Calculated properties

DD-r2SCAN gives an Al substitutional on Hf adjacent to a F substitutional on O in ferroelectric orthorhombic HfO2 (in its lowest form at each charge) (remark: not checked against measurements) a P_min (q = -2, EF at VBM), lowest principal value of the elastic dipole tensor Pij (P > 0 for expansion) of -10.4 eV, an elastic dipole P_mid (intermediate eigenvalue, positive for outward expansion of the crystal), charge -2, EF = VBM of -3.9 eV and an elastic dipole tensor, max. principal value (q = -2, EF at VBM, > 0 for expansion) of 4.3 eV. r2SCAN gives Al on Si's site next to interstitial C in diamond cubic Si (space group Fd-3m) (in its lowest form at each charge) a P_min (q = -1, EF at VBM), lowest principal value of the elastic dipole tensor Pij (P > 0 for expansion) of -4.6 eV, an elastic dipole P_mid (intermediate eigenvalue, positive for outward expansion of the crystal), charge -1, EF = VBM of 7.5 eV and an elastic dipole tensor, max. principal value (q = -1, EF at VBM, > 0 for expansion) of 18.6 eV. DD-r2SCAN predicts that B on C's site next to P on Si's site in 4H-SiC (space group P63mc) (in its lowest form at each charge) (remark: not checked against measurements) has an algebraically smallest eigenvalue of Pij, the elastic dipole tensor, in the 0 charge state (positive if the crystal expands) of 3.4 eV, a middle principal value of the elastic dipole tensor Pij at q = 0 (positive = expands the crystal) of 3.4 eV and a largest principal value of the elastic dipole tensor in charge state 0 (positive for lattice expansion) of 3.8 eV. r2SCAN predicts that the N self-interstitial adjacent to the N self-interstitial in wurtzite AlN (space group P63mc, hexagonal) (in its lowest form at each charge) (remark: not checked against measurements) has a P_min (q = +1, EF at VBM), lowest principal value of the elastic dipole tensor Pij (P > 0 for expansion) of 15.7 eV, an elastic dipole P_mid (intermediate eigenvalue, positive for outward expansion of the crystal), charge +1, EF = VBM of 18.7 eV and an elastic dipole tensor, max. principal value (q = +1, EF at VBM, > 0 for expansion) of 40.1 eV.